DFT results

Q: What does DFT-r2SCAN give for AlPd4Y2Ge3 [P-4m2, No. 115]?
A: The unscreened Drude plasma frequency ħω_p is 4.80 eV, the smallest principal value of unscreened ħω_p is 3.99 eV, the energy of the lowest-lying plasmon is 14.86 eV, the Q_LSP (−ε′/ε″) at 633 nm is 0.33, the solar-weighted absorptance of an optically thick sample is 39 % and the visible transmittance T_vis at a film thickness of 10 nm is 37 %.